{"compound": "antipolar orthorhombic (Pbca) Hf0.5Zr0.5O2 with N on 3.12% of the anion sites and compensating vacancies on 1.56% of the O sites", "system": "clamped to the polar phase's (001) plane at -2% biaxial strain, in its own lowest orientation, one quasi-random Hf16Zr16O61N2 cell", "method": "r²SCAN+rVV10", "CN_eff(Hf)": 6.7, "average bond distance of Hf to its bonded neighbors [Å]": 2.132, "CN_eff(Zr)": 6.7, "average bond distance of Zr to its bonded neighbors [Å]": 2.147, "CN_eff(O)": 3.4, "average bond distance of O to its bonded neighbors [Å]": 2.138}
{"compound": "perovskite SrHfO3 with 1 In for Hf and 1 interstitial H in 8 formula units", "system": "lowest arrangement found, stress-free, space group P1", "method": "r²SCAN+rVV10", "remark": "not checked against measurements", "CN_eff(Hf)": 6, "greatest distance of any Hf atom from its ideal site [Å]": 0.12, "average length of the bonds to indium [Å]": 2.137, "shortest In bond length [Å]": 2.068, "CN_eff(In)": 5.9, "greatest distance of any In atom from its ideal site [Å]": 0.14}